r2SCAN+rVV10 predicts that α-krypton difluoride (I4/mmm) has a mean electron effective mass of 1.03 electron masses.
LAK predicts that CsSrH₃ (Pm3̄m) has a mean electron effective mass of 0.47 electron masses.
HLE17 predicts that C₆H₈As₂ (P2₁/c) (at 4 GPa) has a mean electron effective mass of 0.52 electron masses.
r2SCAN meta-GGA predicts that titanite-type CaGe₂O₅ (C2/c) (+2.4% biaxial strain in the (100) plane, other dimensions held) has a mean electron effective mass of 0.33 electron masses.
rev-vdW-DF2 predicts that InSeI (P3m1) (remark: doubtful) has a mean electron effective mass of 0.38 electron masses.
AK13 gives SnGeS2Se2 (Cm) (-1% biaxial strain in the (100) plane) (remark: doubtful) a mean electron effective mass of 0.56 electron masses.
SCAN gives CaBiSbB₂O₇ (R3) a mean electron effective mass of 0.58 electron masses.
r2SCAN meta-GGA predicts that ZnCdNbN₃ (Cm) has a mean electron effective mass of 1.11 electron masses.
DFT-LDA gives YHCl2 (P63/mmc) (+0.5% uniaxial strain along [1-100]) a mean electron effective mass of 0.71 electron masses.
DFT-LDA predicts that ZrP₂O₆H₂ (P3̄m1) has a mean electron effective mass of 0.97 electron masses.
DFT (PBEsol) predicts that MgSnO₂ (Pmn2₁) (on the lattice of CdSnO2) has a mean electron effective mass of 0.54 electron masses.
DFT (PBEsol) gives CsHBr2 (I4/mcm) (+2.25% shear strain between [110] and [001]) a mean electron effective mass of 0.35 electron masses.